* CsCl-type AlFe: DFT (PBEsol) bulk modulus K 191 GPa; vs lab value: bulk modulus = 150 GPa (B2)